Simulation summary

yttrium molybdate (Y2Mo3O12) (No. 32)
functional: r²SCAN+U
bulk elastic modulus: 47 GPa

PdAu2 (C2/m)
functional: r²SCAN+rVV10
bulk elastic modulus: 177 GPa

La3SnTe2 (No. 15)
functional: r²SCAN+rVV10
bulk elastic modulus: 56 GPa

Er2B4C (No. 71)
functional: r2SCAN
bulk elastic modulus: 175 GPa

TlAgTe (No. 87)
functional: r²SCAN+rVV10
bulk elastic modulus: 27 GPa

Sc6Mg5Sn (Cmmm)
functional: r2SCAN
bulk elastic modulus: 56 GPa

Ba2Bi3 (No. 71)
functional: r²SCAN+rVV10
bulk elastic modulus: 37 GPa

SrMn2P2 (No. 139)
functional: r2SCAN
bulk elastic modulus: 56 GPa